First-principles data

a vacant O site near the interface of SiO2 on 4H-SiC (0001) and (000-1) (0.9 Å into the amorphous SiO2 from interface 1, the Si face, (0001), of 4H-SiC against SiO2, total charge 0, reaction: Si-Si + H2O → Si-OH + H-Si) was studied in r2SCAN (remark: one path at one site in one model; the bonds that change differ from those named; an end point may not be fully relaxed; more than one step, with one saddle converged; only H's modes are counted; not checked against measurements), where its zero-point correction to the forward barrier (with hydrogen) equals -0.180 eV, its zero-point correction to the forward barrier (with deuterium) equals -0.128 eV, its zero-point correction to the reverse barrier (with hydrogen) equals -0.121 eV, its zero-point correction to the reverse barrier (with deuterium) equals -0.086 eV, its zero-point correction to the reaction energy (with hydrogen) equals -0.059 eV and its zero-point correction to the reaction energy (with deuterium) equals -0.042 eV.
Within r2SCAN, a Si dangling bond (backed by three Si, a model of the Pb1 centre) near the interface of SiO2 layer on Si(001) (0.6 Å into the Si from interface 2, total charge 0, reaction: Si-H + H2O → Si-OH + H2) (remark: one path at one site in one model; the products have a lower arrangement; only H's modes are counted; not checked against measurements) is found to have a zero-point correction to the forward barrier (with hydrogen) of -0.183 eV, a zero-point correction to the forward barrier (with deuterium) of -0.130 eV, a zero-point correction to the reverse barrier (with hydrogen) of -0.054 eV, a zero-point correction to the reverse barrier (with deuterium) of -0.038 eV, a zero-point correction to the reaction energy (with hydrogen) of -0.129 eV and a zero-point correction to the reaction energy (with deuterium) of -0.091 eV.